Simulation summary

| Compound | Space group | System | Method | Remark | Isotropic ²⁹Si hyperfine coupling a [MHz] | Axial ²⁹Si hyperfine coupling b (A∥ = a + 2b) [MHz] |
|---|---|---|---|---|---|---|
| diamond cubic Si | Fd-3m | B on Si's site next to a vacancy of Si, charge 0, spin 1/2, about Cs symmetry, nucleus: Si with 4 Si at 2.36 Å, 5.9 Å from the atom with the most spin, mean of 2 alike | DD-PBE0 on HSE06 geometries | the isotropic part lacks core polarization | -12.0 | -2.08 |
| 4H-SiC | P63mc | N on C's site next to P on C's site, 4H polytype, charge +1, spin 1/2, on the hexagonal site of C and the hexagonal site of C, about C1 symmetry, nucleus: Si with 3 C at 1.86 to 1.87 Å and 1 N at 1.88 Å, 3.14 Å from the atom with the most spin | r²SCAN on HSE06 geometries | sensitive to the k-mesh; rough, as it's sensitive to the k-mesh; the isotropic part lacks core polarization | -24.0 | -2.40 |